{"formula": "magnesium titanate (MgTiO₃)", "sg": "C2/m, No. 12", "case": "(001) face, 19.1 Å thin film", "xc": "DFT-PBEsol", "surface energy [J/m²]": 0.63}
{"formula": "SnSiO₄", "sg": "Pmn2₁, No. 31", "case": "(100) face, 5.9 Å thin film", "xc": "DFT (LDA)", "remark": "doubtful: it includes the strain energy of another functional's geometry", "surface energy [J/m²]": 1.59}
{"formula": "niobium monoxide (NbO)", "sg": "Pm-3m, No. 221", "case": "(110) face, 10.9 Å thin film", "xc": "DFT-PBE", "remark": "doubtful: it includes the strain energy of another functional's geometry", "surface energy [J/m²]": 2.05}
{"formula": "PtCu2", "sg": "P-3m1", "case": "(11-20) surface, 6.7 Å film", "xc": "MACE-MPA-0 (machine-learned potential)", "surface energy [J/m²]": 1.70}
{"formula": "IrPtGe₂", "sg": "Pmn2₁, No. 31", "case": "(100) face, 9.1 Å thin film", "xc": "DFT-PBE", "remark": "doubtful: it includes the strain energy of another functional's geometry", "surface energy [J/m²]": 1.53}
{"formula": "rock salt lutetium monosulfide", "sg": "Fm-3m, No. 225", "case": "(001) face, 13.3 Å thin film", "xc": "DFT-PBEsol", "surface energy [J/m²]": 0.66}
{"formula": "IrPtCoAl3", "sg": "P4mm", "case": "(110) surface, 8.1 Å film", "xc": "DFT-PBEsol", "surface energy [J/m²]": 2.12}
{"formula": "CoPt₂Ni₂", "sg": "Imm2, No. 44", "case": "(010) face, 7.2 Å thin film", "xc": "DFT (r2SCAN)", "remark": "doubtful: it includes the strain energy of another functional's geometry", "surface energy [J/m²]": 2.14}
{"formula": "AlBAsSb", "sg": "R3m, No. 160", "case": "(11-20) face, 5.8 Å thin film", "xc": "DFT (LDA)", "remark": "doubtful: it includes the strain energy of another functional's geometry", "surface energy [J/m²]": 0.24}
{"formula": "TaWSi4", "sg": "C2/m", "case": "(100) surface, 16.0 Å film", "xc": "DFT-PBE", "remark": "doubtful: it includes the strain energy of another functional's geometry", "surface energy [J/m²]": 2.21}
{"formula": "In₂NP", "sg": "P3m1, No. 156", "case": "(11-20) face, 7.6 Å thin film", "xc": "PBEsol+D3(BJ)", "remark": "doubtful: it includes the strain energy of another functional's geometry", "surface energy [J/m²]": 0.83}
{"formula": "WGe2", "sg": "I4/mmm", "case": "(100) surface, 8.3 Å film", "xc": "DFT-PBE", "remark": "doubtful: it includes the strain energy of another functional's geometry", "surface energy [J/m²]": 1.86}